{"formula": "P63mc GaN containing 2.7×10²¹ cm⁻³ of Sb_N substitutional defects (6.25% of N sites)", "case": "neutral dopants in a periodic supercell, undoped r2SCAN lattice parameters", "xc": "r2SCAN", "remark": "not checked against measurements", "mean stress-free linear lattice strain [%]": 2.348, "eigenstrain along the c axis [%]": 2.606, "strain normal to the c axis if the cell were allowed to relax [%]": 2.219, "linear lattice dilation per unit dopant density [Å³]": 8.55, "theoretical change in E_g due only to the lattice strain from the dopants [eV]": -0.485}
{"formula": "GaAs (F-43m) with Pb on 6.25% of the Ga sites (1.4×10²¹ cm⁻³)", "case": "periodic array of neutral dopants, at the undoped r2SCAN lattice", "xc": "r2SCAN", "mean stress-free linear lattice strain [%]": 0.980, "linear lattice dilation per unit dopant density [Å³]": 7.14}
{"formula": "R-3c α-Ga2O3 with 1.56% Mo_Ga (Mo concentration 6.5×10²⁰ cm⁻³)", "case": "neutral dopants in a periodic supercell, undoped r2SCAN lattice parameters", "xc": "r2SCAN", "remark": "not checked against measurements", "mean stress-free linear lattice strain [%]": 0.135, "eigenstrain along the c axis [%]": 0.125, "strain normal to the c axis if the cell were allowed to relax [%]": 0.141, "linear lattice dilation per unit dopant density [Å³]": 2.09, "theoretical change in E_g due only to the lattice strain from the dopants [eV]": -0.046}
{"formula": "GaP (F-43m) with C on 3.12% of the P sites (7.7×10²⁰ cm⁻³)", "case": "periodic array of neutral dopants, at the undoped r2SCAN lattice", "xc": "r2SCAN", "remark": "not checked against measurements", "mean stress-free linear lattice strain [%]": -0.497, "linear lattice dilation per unit dopant density [Å³]": -6.44, "theoretical change in E_g due only to the lattice strain from the dopants [eV]": -0.025}
{"formula": "2H-MoSe2 (P63/mmc) with a substitutional Ge_Se density of 6.7×10²⁰ cm⁻³ (2.08% of the Se sublattice)", "case": "layered bulk crystal, periodically repeated neutral dopants, lattice parameters fixed at the undoped r2SCAN+rVV10 values", "xc": "r2SCAN+rVV10", "remark": "not checked against measurements", "mean stress-free linear lattice strain [%]": -0.035, "eigenstrain along the c axis [%]": -0.682, "strain normal to the c axis if the cell were allowed to relax [%]": 0.288, "linear lattice dilation per unit dopant density [Å³]": -0.53, "theoretical change in E_g due only to the lattice strain from the dopants [eV]": -0.039}
{"formula": "BAs:Cd (F-43m, N_Cd = 5.7×10²⁰ cm⁻³, 1.56% of B sites)", "case": "neutral dopants in a periodic supercell, undoped r2SCAN lattice parameters", "xc": "r2SCAN", "remark": "not checked against measurements", "mean stress-free linear lattice strain [%]": 0.427, "linear lattice dilation per unit dopant density [Å³]": 7.48, "theoretical change in E_g due only to the lattice strain from the dopants [eV]": 0.013}
{"formula": "crystalline silicon (Fd-3m) doped to 1.5×10²¹ cm⁻³ with substitutional selenium (3.12 atomic percent)", "case": "neutral dopants in a periodic supercell, undoped r2SCAN lattice parameters", "xc": "r2SCAN", "mean stress-free linear lattice strain [%]": 0.213, "linear lattice dilation per unit dopant density [Å³]": 1.37}
{"formula": "MgZnO2 (space group 26, Pmc2₁) with an Mo concentration of 6.6×10²⁰ cm⁻³ on Mg sites (3.12% of them)", "case": "ordered alloy, periodic array of neutral dopants, at the undoped r2SCAN lattice, site symmetry 1", "xc": "r2SCAN", "remark": "not checked against measurements; another form is close in energy, and other methods may prefer it", "mean stress-free linear lattice strain [%]": 0.170, "relative change in the a lattice constant if the cell were allowed to relax [%]": 0.652, "strain along the b axis on full cell relaxation [%]": 0.190, "eigenstrain along the c axis [%]": -0.330, "linear lattice dilation per unit dopant density [Å³]": 2.57, "theoretical change in E_g due only to the lattice strain from the dopants [eV]": -0.001}